{"compound": "Ge6Pd4Sc5", "space_group": "C2/m", "system": "neutral neon interstitial, 30-atom cell", "method": "r²SCAN", "density of states within about 0.4 eV of the Fermi energy [states/eV per atom]": 0.298}
{"compound": "NiAuTe4", "space_group": "P2/m", "system": "Al substituting for Au, 1 in 4", "method": "r²SCAN", "energy of substitution [eV]": -0.6}
{"compound": "LaPdTl", "space_group": "P31m", "system": "mercury at the thallium position, 1 in 9", "method": "r²SCAN", "cell length a [Å]": 7.961, "unit cell dimension c [Å]": 4.028, "average distance from the dopant site to its 12 nearest neighbors [Å]": 3.287, "relative change in volume per atom [%]": -0.360}
{"compound": "Ca2In2S5", "space_group": "P-3m1", "system": "sheet, 2 layers", "method": "HSE06+D3", "computed minimum direct band gap [eV]": 1.766, "harmonic average of the effective mass of holes over crystal directions [m_e]": 0.518}
{"compound": "I2NbSSe", "space_group": "P-1", "system": "sheet, 1 layer", "method": "optB88-vdW", "IP [eV]": 5.4}
{"compound": "BaBiO6Os", "space_group": "P312", "system": "neutral copper interstitial, 27-atom cell, from the pure elements", "method": "GGA-PBEsol", "energy of formation [eV]": 2.1}
{"compound": "InGa4Al3P8", "space_group": "Pm", "method": "GGA-PBEsol", "computed widest band gap in the vicinity of the Fermi level [eV]": 1.455, "computed highest occupied to lowest unoccupied eigenvalue gap [eV]": 1.455}
{"compound": "H3Np", "space_group": "P-3m1", "system": "lanthanum at the neptunium position, 1 in 12", "method": "DFT-LDA", "remark": "doubtful: it includes the strain energy of another functional's geometry", "energy of substitution [eV]": -1.7}
{"compound": "La3Zn2", "space_group": "I4/mmm", "system": "(101) slab, 11.0 Å film", "method": "DFT-LDA", "remark": "doubtful: it includes the strain energy of another functional's geometry", "surface energy [J/m²]": 1.1}
{"compound": "C2F6MgO6S2", "space_group": "R-3", "system": "sheet, 2 layers", "method": "vdW-DF-cx", "computed electronic band gap [eV]": 6.8}
{"compound": "La6Ru2Zn", "space_group": "C2/m", "system": "aluminum at the zinc position, 1 in 4", "method": "HSE", "density of states within about 0.4 eV of the Fermi energy [states/eV per atom]": 0.813}
{"compound": "Mo3Se4Te4W", "system": "neutral molybdenum on the selenium site (site 3 of 4) in a sheet, 72-atom cell", "method": "GGA-PBEsol", "remark": "doubtful", "electron affinity (EA) [eV]": 4.4}